Computed values

When a neutral Ge vacancy in ScZn2Ge in P4/mmm (32-atom cell, from the pure elements) is calculated with HSE (remark: doubtful: it includes the strain energy of another functional's geometry), the energy of formation is 2.01 eV. When a neutral lanthanum monovacancy (V$_\text{La}$) (next to 2 In and 10 La) in La$_7$In in Fm$\bar{3}$m, cubic (La-rich limit, 32-atom supercell) is calculated with r²SCAN, the energy of formation is 1.33 eV. We ran r2SCAN+D3(BJ)-ATM on a germanium substitutional on arsenic (Ge$_\text{As}$) (site 1 of 2) in Ga$_5$N$_2$As$_2$Sb in R3m, rhombohedral (sublattice concentration 1/8) (remark: doubtful: the moment doesn't fit the electron count, so bands are partly filled on this k-mesh) and found that its total magnetic moment per cell is 0.554 μ_B and its largest atomic spin magnetic moment is 0.048 μ_B. We ran r²SCAN on Br substituting for As in CdAs2 in I4122 (1 in 16) and found that its lattice constant a is 8.011 Å, its unit cell dimension c is 4.724 Å, its average distance from the impurity site to the 4 nearest atoms is 3.127 Å and its lattice volume change on a per-atom basis is -0.694 %.